Hf2TiTe6 (R-3), sheet, 1 layer
functional: r²SCAN+D3(BJ)-ATM+SOC
remark: doubtful
work function: 4.81 eV

Ni3Si4 (C2/m), (010) surface, 3.6 Å film
functional: r2SCAN
work function: 4.88 eV

Hf4C3 (R-3m), (11-20) face, slab thickness = 8.2 Å
functional: r²SCAN+SOC
work function: 3.33 eV

AgBrCl (P21/m), free-standing 2D crystal, 2 layers thick
functional: r²SCAN+D4
work function: 6.73 eV

Sr2Pd2In3 (C2/m), (001) face, slab thickness = 7.0 Å
functional: HSE06
work function: 3.96 eV

SnGe2 (I41/amd), (001) face, d_slab = 18.0 Å, hydrogen termination
functional: PBEsol+D3
work function: 4.34 eV

Ca2Ni3CuSi2 (P3m1), (11-20) face, slab thickness = 9.9 Å
functional: HSE12s
work function: 3.74 eV

W3GeSi5, film, in (110) orientation,, approximately 9 Å thick, with Sn on the outermost Ge sites
functional: HSE06
work function: 4.30 eV

Ru2CoNi2Al3 (R3m), (11-20) surface, 6.1 Å film
functional: PBEsol
work function: 4.89 eV

TaCo2B4 (Immm), (001) surface, 12.4 Å film
functional: PBEsol
work function: 5.10 eV

YSc2Sb3, film, in (100) orientation,, ~8 Å slab cut parallel to {110} of the cubic parent structure, with Lu occupying the outermost Y sites
functional: r2SCAN
work function: 4.17 eV

Ti4Ru5Sn (P4/mmm), (101) face, slab thickness = 9.0 Å
functional: vdW-DF-cx
work function: 3.35 eV

Ta2CN (Cmc21), (110) face, slab thickness = 4.1 Å
functional: HSE06
work function: 2.94 eV

Mg2AuAg (Fm-3m), (110) face, slab thickness = 6.9 Å
functional: LDA
work function: 4.26 eV

LaNi9In2 (P4/mbm), (100) face, slab thickness = 4.1 Å
functional: HSE06
remark: doubtful
work function: 4.22 eV

Mg4Pt3 (R-3m), (0001) face, slab thickness = 21.2 Å
functional: r²SCAN+SOC
work function: 3.32 eV